With HSE06 hybrid DFT, we obtain for the (11-20) surface plane of barium nitride hydride (Ba2NH) in P-3m1, trigonal (5.8 Å thin film) a surface energy of 0.59 J/m². With HSE06 hybrid DFT, we obtain for ScAg2InO4(11-20) surface in P-3m1, trigonal (8.1 Å thin film) a surface energy of 0.97 J/m². Calculations on Ca2AgN(001) surface in Cmcm, orthorhombic (14.6 Å thin film) with MS0 (remark: doubtful: it includes the strain energy of another functional's geometry) yield a surface energy of 0.60 J/m². Calculations on Ag8In(100) surface in I4/mmm, tetragonal (4.3 Å thin film) with DFT (PBEsol) yield a surface energy of 1.15 J/m². With DFT (PBEsol), we obtain for MgCdZn2O4(100) surface in I-4m2, tetragonal (11.1 Å thin film) a surface energy of 0.64 J/m². With HISS, we obtain for NiCu3(100) surface in I4/mmm, tetragonal (5.3 Å thin film) (remark: doubtful: it includes the strain energy of another functional's geometry) a surface energy of 1.66 J/m². Calculations on L21 Ni2MnIn(110) surface (8.4 Å thin film) with CHGNet 0.3.0 (machine-learned potential) yield a surface energy of 0.76 J/m². Calculations on ThSi2-type yttrium disilicide(110) surface in I4_1/amd, tetragonal (5.5 Å thin film) with r2SCAN+SOC yield a surface energy of 0.81 J/m². Calculations on CsNa2F3(010) surface in Immm, orthorhombic (4.6 Å thin film) with DFT (PBEsol) yield a surface energy of 0.26 J/m². With DFT (PBEsol), we obtain for the (001) surface of MgScNi in Cmcm (3.8 Å film) a surface energy of 1.36 J/m². Calculations on the (11-20) surface of In5N3P2 in R3m (5.6 Å film) with r2SCAN meta-GGA yield a surface energy of 0.84 J/m². Calculations on the (110) surface of C49 TiSi2 in Cmcm (6.8 Å film) with PET-OMat-S (machine-learned potential) yield a surface energy of 1.83 J/m². Calculations on Pd3AsSe(001) surface in C2/m, monoclinic (12.8 Å thin film) with DFT (PBEsol) yield a surface energy of 0.58 J/m². With DFT (PBEsol), we obtain for HfZrAg(110) surface in P4/mmm, tetragonal (9.0 Å thin film) a surface energy of 1.97 J/m². Calculations on CsScCdCl6(11-20) surface in P312, trigonal (6.7 Å thin film) with DFT-LDA (remark: doubtful: it includes the strain energy of another functional's geometry) yield a surface energy of 0.23 J/m². With PET-OMAD-S (machine-learned potential), we obtain for WIr3(001) surface in Pmmn, orthorhombic (9.6 Å thin film) a surface energy of 2.90 J/m². With r2SCAN meta-GGA, we obtain for BiAs3(0001) surface in R-3m, rhombohedral (3.7 Å thin film) a surface energy of 0.11 J/m². With HSE06 hybrid DFT, we obtain for TiGe(001) surface in Cmcm, orthorhombic (16.5 Å thin film) (remark: doubtful: it includes the strain energy of another functional's geometry) a surface energy of 1.53 J/m². With r2SCAN meta-GGA, we obtain for the (001) surface plane of vanadium(III) oxyfluoride (VOF) in P4_12_12, tetragonal (4.6 Å thin film) a surface energy of 1.70 J/m². Calculations on YScIrNi(110) surface in F-43m, cubic (4.6 Å thin film) with MACE-MPA-0 (machine-learned potential) yield a surface energy of 1.01 J/m². With DFT (PBEsol), we obtain for RaBe2P2(100) surface in I4/mmm, tetragonal (7.5 Å thin film) a surface energy of 0.80 J/m². With HSEsol, we obtain for Pd5Sn(100) surface in C2/m, monoclinic (4.1 Å thin film) (remark: doubtful: it includes the strain energy of another functional's geometry) a surface energy of 1.73 J/m². With AM05, we obtain for BaPdSi3(100) surface in I4mm, tetragonal (8.7 Å thin film) (remark: doubtful: it includes the strain energy of another functional's geometry) a surface energy of 0.92 J/m². With DFT (PBEsol), we obtain for V8Pt(101) surface in I4/mmm, tetragonal (5.7 Å thin film) a surface energy of 3.01 J/m². With PET-OMat-S (machine-learned potential), we obtain for the (10-10) surface of ScAuIn in P-62m (11.0 Å film) a surface energy of 1.13 J/m². With r2SCAN meta-GGA, we obtain for BaLa2Zn3(110) surface in P4/mmm, tetragonal (8.0 Å thin film) a surface energy of 0.69 J/m². Calculations on ordered Rb0.5Li0.5Cl(100) surface in Cmcm, orthorhombic (4.1 Å thin film) with DFT-LDA (remark: doubtful: it includes the strain energy of another functional's geometry) yield a surface energy of 0.37 J/m². Calculations on PtPd5Ag4(110) surface in P4/mmm, tetragonal (3.9 Å thin film) with r2SCAN meta-GGA yield a surface energy of 1.51 J/m². With r2SCAN meta-GGA, we obtain for Co3PtNi2(11-20) surface in P3m1, trigonal (3.8 Å thin film) a surface energy of 2.21 J/m². Calculations on HCdOF(010) surface in Pmn2_1, orthorhombic (11.0 Å thin film) with HSE12s (remark: doubtful: it includes the strain energy of another functional's geometry) yield a surface energy of 0.35 J/m². Calculations on the (100) surface of BaMnAs2O8 in C2/m (12.1 Å film) with r2SCAN meta-GGA (remark: not the ground state) yield a surface energy of 1.39 J/m². With r2SCAN meta-GGA, we obtain for the (100) surface of Li2GeF6 in P42/mnm (9.2 Å film) a surface energy of 0.96 J/m².